First-principles data

According to HSE06, as a correction to r2SCAN+rVV10, Cs2NaAlP2 (1 0 0) (Ibam) (remark: a learned potential puts a cut that couldn't be used 0.11 J/m² lower) has a HSE06 ionization potential of 2.48 eV and a HSE06 electron affinity of 0.22 eV.
At the HSE06, as a correction to r2SCAN+rVV10 level, YBO3 (1 1 0) (Cmcm) shows a HSE06 ionization potential of 7.21 eV and a HSE06 electron affinity of the most stable surface of 0.10 eV.
According to HSE06, as a correction to r2SCAN+rVV10, the (010) surface of KBi5Nb4O18 (Cm) (remark: from the mean of two faces 2.6 eV apart) has a HSE06 ionization potential of 6.29 eV and a HSE06 electron affinity of 2.37 eV.
At the HSE06, as a correction to r2SCAN+rVV10 level, Ca2BiCrO6 (0 1 0) (Cmc21) (remark: about 0.9 eV less on a face of like energy) shows a HSE06 ionization potential of 5.28 eV and a HSE06 electron affinity of the most stable surface of 2.83 eV.